Calculated properties

When AgAuCu$_{2}$Ga$_{4}$O$_{8}$ (C2/m) is calculated with DFT (r2SCAN), the E$_{f}$ is -1.4 eV per atom.

We ran r2SCAN+D4 on Se substituting for O in KNaZnO2 (C2/c) (12.5% Se) and found that its calculated widest band gap in the vicinity of the Fermi level is 2.125 eV and its calculated gap between the highest occupied and lowest unoccupied levels is 2.125 eV.

We ran DFT (r2SCAN) on Au replacing Pt in Ca$_{2}$Pt$_{3}$Rh (R$\bar{3}$m) (1 in 12) and found that its mean density of states in a window of roughly ±0.4 eV centred on E$_{F}$ is 0.514 states/eV per atom.

We ran DFT (PBEsol) on Al$_{3}$As$_{2}$Ga$_{2}$PSb$_{2}$ (C2) (remark: doubtful: it relaxed to a cell whose proportions differ from the given one's by over 8%) and found that its directionally averaged hole effective mass (harmonic mean) is 0.166 m₀ and its ΔH$_{mix}$ relative to Ga$_{2}$Al$_{3}$PAs$_{4}$ (Imm2) and Ga$_{2}$Al$_{3}$PSb$_{4}$ (Imm2) is 9.738 meV atom⁻¹.

We ran hybrid DFT (HSE06) on the (11$\bar{2}$0) facet of Mo$_{2}$P$_{4}$TaW (P3m1) (4.8 Å film) (remark: doubtful: it includes the strain energy of another functional's geometry) and found that its surface energy is 2.4 J m⁻².

When Ta3NbMn2 (P4/mmm) is calculated with SevenNet-l3i5 (machine-learned potential), the bulk elastic modulus is 209 GPa.

We ran hybrid DFT (HSE06) on Pt$_{2}$ScSi$_{2}$ (P4/nmm) and found that its mean density of states in a window of roughly ±0.2 eV centred on E$_{F}$ is 0.384 states/eV per atom.

We ran PBEsol0 on H$_{4}$In$_{4}$K$_{3}$RbSb$_{4}$ (R3m) (remark: doubtful: it includes the strain energy of another functional's geometry) and found that its ΔH$_{mix}$ relative to KInSbH (R3m) and RbInSbH (R3m) is 0.258 meV atom⁻¹.

When the (001) facet of BiIn$_{2}$Te (Cmcm) (12.4 Å film) is calculated with hybrid DFT (HSE06), the valence band maximum below the vacuum level is 4.3 eV.

We ran EV93 on an Y-for-Tb substitution in TbCu4In (#216) (site fraction 1/4) and found that its mean density of states in a window of roughly ±0.4 eV centred on E$_{F}$ is 0.628 states/eV per atom, its electron spin polarization in an energy window around E$_{F}$ is -68.29 %, its net spin magnetisation per cell is 17.97 μB and its maximum local spin moment is 5.743 μB.

When the (100) facet of Ag$_{2}$STe (Cmc2$_{1}$) (4.4 Å film) is calculated with SG4 (remark: doubtful: it includes the strain energy of another functional's geometry), the surface energy is 0.3 J m⁻².

We ran WC on Fe2Pd3Ni3 (Pmmm) and found that its mean density of states in a window of roughly ±0.4 eV centred on E$_{F}$ is 0.922 states/eV per atom, its electron spin polarization in an energy window around E$_{F}$ is -60.12 % and its maximum local spin moment is 3.023 μB.

We ran hybrid DFT (HSE06) on InN$_{5}$Sc$_{2}$Y$_{2}$ (C2) and found that its lattice parameter along the a axis is 5.705 Å, its cell length b is 16.66 Å, its length of lattice vector c is 5.738 Å, its density is 5.846 g cm⁻³, its mean nearest-neighbour distance is 2.290 Å and its lattice angle β of the conventional cell is 109.5 °.

We ran TM on Pt replacing Pd (4-fold site) in As$_{4}$Ca$_{2}$MgPd$_{3}$ (P$\bar{4}$m2) (1 in 12) and found that its mean density of states in a window of roughly ±0.4 eV centred on E$_{F}$ is 0.363 states/eV per atom.

When In replacing Ga in BaGa$_{2}$GeMn (P2/m) (1 in 12) is calculated with DFT (r2SCAN), the lattice parameter along the a axis is 4.642 Å, the cell length b is 4.746 Å, the length of lattice vector c is 4.788 Å, the mean dopant-site bond length (CN = 2) is 2.513 Å and the atomic volume change ΔΩ/Ω$_{0}$ is 1.349 %.

When Al substituting for Ni in MnFeCoNi (I-4m2) (12.5% Al) is calculated with DFT (PBEsol), the mean density of states in a window of roughly ±0.4 eV centred on E$_{F}$ is 1.308 states/eV per atom, the electron spin polarization in an energy window around E$_{F}$ is 23.64 %, the net spin magnetisation per cell is 32.54 μB and the maximum local spin moment is 1.919 μB.

We ran hybrid DFT (HSE06) on Cd$_{3}$MgSe$_{3}$Te (P3m1) and found that its E$_{f}$ is -0.9 eV per atom.

When a neutral H interstitial in MnPt$_{3}$Sb$_{8}$ (R$\bar{3}$) (24-atom cell) is calculated with DFT (PBEsol) (remark: not the ground state; doubtful: the result may have an error that comes from the set-up or the analysis), the maximum local spin moment is 2.768 μB.

When NbS$_{4}$Se$_{4}$Sn$_{2}$Ta (P$\bar{1}$) is calculated with TM (remark: doubtful: it includes the strain energy of another functional's geometry), the E$_{f}$ is -0.7 eV per atom.

We ran r2SCAN+D4 on a neutral vacancy on the Si sublattice in BaSiSr (F$\bar{4}$3m) (24-atom cell, from the pure elements) and found that its E$_{form}$ is 1.6 eV.

We ran DFT (r2SCAN) on the (110) facet of AgAlScZn (F$\bar{4}$3m) (6.8 Å film) and found that its WF is 4.2 eV.

When Co substituting for Cr in MoCrC2 (P63/mmc) (25% Co) is calculated with DFT (PBEsol), the mean density of states in a window of roughly ±0.4 eV centred on E$_{F}$ is 0.570 states/eV per atom.

We ran hybrid DFT (HSE06) on a neutral vacancy on the N sublattice (next to 2 Al and 2 B) in AlBN$_{2}$ (P$\bar{4}$m2) (32-atom cell) (remark: doubtful) and found that its calculated widest band gap in the vicinity of the Fermi level is 2.478 eV, its net spin magnetisation per cell is 0.000 μB and its maximum local spin moment is 0.000 μB.

We ran HSE03+SOC on the (010) surface of TiPt2 (Immm) (9.4 Å film) (remark: doubtful: it includes the strain energy of another functional's geometry) and found that its surface energy is 2.7 J m⁻².